Computed values

formula, symmetry, system, theory, remark, axial hyperfine parameter b of ⁹¹Zr (defined by A∥ = a + 2b) [MHz]
monoclinic HfO2, "P2_1/c, #14", "Zr-on-Hf substitution adjacent to a S-on-O substitution (ZrHf–SO), charge -1, spin 1/2, on the O site with 3 Hf at a mean 2.08 Å, about C1 symmetry, nucleus: Zr with 6 O at 2.18 to 2.28 Å and 1 S at 2.40 Å, part of the defect and with the most spin", HSE06, "hardly checked against measurements for such a metal; the orbital term is left out, and may be large; the isotropic part lacks core polarization", 12.8